1. Mo(110) with a terrace Br density of 3.6 per nm², etch step *MoBr + *Br → MoBr2(g) (the Mo is an adatom, and takes Br from the terrace), lateral cell area of 1.12 nm²: rev-vdW-DF2//r2SCAN+rVV10 (remark: not checked against measurements) ΔE_rxn (to adsorbed products) -0.05 eV
2. glassy InGaZnO4, reaction Zn-O + HF → Zn-F + H-O of one molecule with one Zn-O bond, for one 2.05 Å bond chosen for a low-energy transition state, attacked Zn bonded to 4 O, leaving O bonded to 2 Ga and 2 Zn at 99°, 113° and 126° to that bond: r2SCAN on r2SCAN+rVV10 geometries (remark: the same calculation in r2SCAN+rVV10 missed its lab check on reaction energies; a learned potential made the glass; other bonds change too; the search is unsure in glasses with a metal; the molecule falls apart with no barrier) energy change on reaction, starting from the free gas and the gas-free glass (negative when favoured) -0.37 eV
3. the reaction SiBr2I* → SiBrI* + Br* on Si-terminated TaSi2(10-12): optB88-vdW//rev-vdW-DF2 (remark: not checked against measurements) reaction energy relative to isolated adsorbed species, without coadsorbate interactions -0.19 eV
4. β-Si3N4(0001) substrate with reactive-site densities of 6.0 NH2/nm² and 6.0 NH/nm², reaction N-H* + N-Hf(NMe2)3* → (N)2Hf(NMe2)2* + HNMe2 (later ligand exchange; following N-H* + Hf(NMe2)4 → N-Hf(NMe2)3* + HNMe2; the grafted Hf is bonded to one NH and one NH2 of the surface), 1.50 nm² slab cell: r2SCAN+rVV10 (remark: not checked against measurements) reaction energy to the separated products 0.77 eV, reaction energy to the separated products at the best site found 0.40 eV, reaction energy with products still adsorbed -0.01 eV, energy required to desorb the gaseous product 0.79 eV
5. RhCl2(a) + H(a) → RhCl(a) + HCl(a) step at the silicon-terminated (011) plane of the MnP-type phase of RhSi (indexed with b < a < c): r2SCAN+rVV10//rev-vdW-DF2 (remark: this method puts whole depositions too far uphill) reaction energy relative to isolated adsorbed species, without coadsorbate interactions 1.01 eV
6. amorphous SiOCN with 11% H (modelled as Si40O40N18C10H14), reaction Si-O + H2O → Si-OH + H-O of one molecule with one Si-O bond, at one 1.63 Å bond picked as typical, with the attacked Si bonded to 2 O, 1 N and 1 C, and the leaving O to 2 Si at an angle of 126° to the bond: r2SCAN+rVV10 (remark: this method missed its lab check on reaction energies; the glass is a bond-switching model; the attacked bond doesn't fully break) energy change on reaction, starting from the free gas and the gas-free glass (negative when favoured) 0.87 eV
7. iodine transfer from adsorbed SiIN(C(CH3)(NCH3))(CH3) to the Si-terminated (111) face of CoSi2 (forming SiN(C(CH3)(NCH3))(CH3)* + I*): optB88-vdW//rev-vdW-DF2 (remark: not checked against measurements) reaction energy relative to isolated adsorbed species, without coadsorbate interactions -0.21 eV
8. bare anatase TiO2(101), ligand transfer O* + SF4 → O-SF3* + F*, which hands F to a top Ti atom (originally bonded to 5 O), lateral cell area of 1.55 nm²: r2SCAN+rVV10 (remark: not checked against measurements) reaction energy from the separated reactants to the product -1.08 eV, ΔE (separated reactants → product, best site) -1.18 eV
9. glassy GeS2, reaction S-S + HF → S-F + H-S of one molecule with one S-S bond, at one 2.05 Å bond picked as typical, with the attacked S bonded to 1 S and 1 Ge, and the leaving S to 2 S at an angle of 107° to the bond: PBE0-D3(BJ) on r2SCAN+rVV10 geometries (remark: the same calculation in r2SCAN+rVV10 missed its lab check on reaction energies; a learned potential made the glass) energy change on reaction, starting from the free gas and the gas-free glass (negative when favoured) 1.42 eV
10. otherwise bare Si(001)-2×1 surface with a full top layer of Ge atoms, reaction As (adatom) + Ge (top layer) → As (top layer) + Ge (adatom) (an adatom's exchange into the top layer), 2.36 nm² slab cell: rev-vdW-DF2//r2SCAN+rVV10 (remark: not checked against measurements) reaction energy (ΔE_rxn) -0.32 eV, reaction energy to the product, at the best site found -0.40 eV
11. H2_ads + F_ads -> HF_ads + H_ads on RhAl(110) (mixed Al/Rh-terminated): rev-vdW-DF2 (remark: not checked against measurements) reaction energy relative to isolated adsorbed species, without coadsorbate interactions 0.61 eV
12. CHCHCHCHC* → CHCHCHC* + CH* on Ru(0001): rev-vdW-DF2 (remark: not checked against measurements) reaction energy relative to isolated adsorbed species, without coadsorbate interactions -0.15 eV
13. bare W(110) surface, reaction Hf(NMe2)4 → C8H23HfN4* + H* (by C-H scission; Hf(NMe2)4 = tetrakis(dimethylamido)hafnium) at a full inhibitor layer of butanal (bound by butanal → C4H7O* + ½ H2; 4.0 per nm²), lateral cell area: 1.48 nm²: optB88-vdW//r2SCAN+rVV10 (remark: not checked against measurements; a product has no bond to the surface, and might desorb) ΔE_rxn (separated reactants → adsorbed products) -0.21 eV
14. decomposition of surface-bound Al(C2H5)I to surface-bound AlI and C2H5 on aluminum-terminated Al3Ta(110): r2SCAN+rVV10//rev-vdW-DF2 (remark: this method puts whole depositions too far uphill; the surface itself rearranges) reaction energy relative to isolated adsorbed species, without coadsorbate interactions 0.74 eV
15. (2×1)-reconstructed Si(100) carrying one H on every dimer atom, etch step (*O)(*Si)(*SiH)SiH + H2O2(g) → (*O)(*Si)SiH(OH) + *SiH(OH) (H2O2 breaking the Si-Si dimer bond; O inserted in one of its back bonds), lateral cell area of 1.18 nm²: r2SCAN+rVV10 (remark: not checked against measurements) reaction energy from the separated reactants to the product -5.74 eV
16. SiBrCH3* → SiCH3* + Br* on the Si-terminated tetragonal WSi2(112) surface: RPBE//rev-vdW-DF2 (remark: not checked against measurements) reaction energy relative to isolated adsorbed species, without coadsorbate interactions -0.41 eV
17. a-SiO2 (4.1 OH/nm²), reaction O-H* + Mo(NMe2)4 → O-Mo(NMe2)3* + HNMe2 (Mo(NMe2)4 = tetrakis(dimethylamido)molybdenum) at a full inhibitor layer of (dimethylamino)trimethylsilane (bound by SiMe3(NMe2) + H* → SiC3H9* + C2H7N; 2.8 per nm²), less one molecule per cell,, lateral cell area: 1.45 nm²: r2SCAN+rVV10 (remark: not checked against measurements; one patch of a glass that a learned potential made; the slab has a lower form) net reaction energy with reactants and products at infinite separation -0.20 eV
18. reaction cyclo[C(CH3)CH2CH2CH2CH2]* → cyclo[C(CH3)CH2CH2CH2CH]* + H* on Si-terminated ZrSi2(021) (axes c < a < b): RPBE//rev-vdW-DF2 (remark: not checked against measurements) reaction energy relative to isolated adsorbed species, without coadsorbate interactions 0.22 eV
19. reaction (EtCp)* → cyclo[C(CHCH3)CHCHCHCH]* + H* on Al-terminated RuAl(100): RPBE//rev-vdW-DF2 (remark: not checked against measurements) reaction energy relative to isolated adsorbed species, without coadsorbate interactions -0.14 eV
20. the reaction Ta(NH2)F4* → TaF4* + NH2* on N-terminated ε-TaN(10-11): r2SCAN+rVV10//rev-vdW-DF2 (remark: this method puts whole depositions too far uphill) reaction energy relative to isolated adsorbed species, without coadsorbate interactions -0.76 eV
21. native oxide of tungsten, modeled as amorphous WO3 with 4.1 OH per nm², reaction OH* + BuSH → SBu* + H2O (BuSH = butanethiol), lateral cell area: 1.46 nm²: optB88-vdW//r2SCAN+rVV10 (remark: not checked against measurements; one patch of a glass that a learned potential made) net reaction energy with reactants and products at infinite separation -0.24 eV
22. *CH2C → *CHC + *H on the Ni/Si-terminated NiSi(111) facet: rev-vdW-DF2 (remark: not checked against measurements) reaction energy relative to isolated adsorbed species, without coadsorbate interactions 0.51 eV
23. hydrogenated a-Si containing 10 atomic percent hydrogen (represented by H12Si108), reaction Si-H + H2O → Si-OH + H2 of one molecule with one Si-H bond, at one 1.5 Å bond picked for a low transition state, with the attacked Si bonded to H at 1.50, Si at 2.32, Si at 2.37 and Si at 2.38 Å, and the leaving H to 1 Si: PBE0-D3(BJ) on r2SCAN+rVV10 geometries (remark: the same calculation in r2SCAN+rVV10 missed its lab check on reaction energies; a learned potential made the glass; some cells of the glass have a lower form) net reaction energy (zero at infinitely separated molecule and glass, byproduct evolved as free gas, exothermic negative) -0.50 eV
24. amorphous Al2O3 with 7.2 OH per nm², reaction O-[C4H12NSi]* + MoCl5 → O-MoCl4* + [C4H12NSi]Cl at a full inhibitor layer of bis(dimethylamino)dimethylsilane (bound by SiMe2(NMe2)2 + H* → SiC4H12N* + C2H7N; 1.8 per nm²), 1.11 nm² cell: optB88-vdW//r2SCAN+rVV10 (remark: not checked against measurements; one patch of a glass that a learned potential made; other bonds change too; the slab has a lower form) ΔE_rxn (separated reactants → adsorbed products) -1.28 eV, net reaction energy with reactants and products at infinite separation -0.70 eV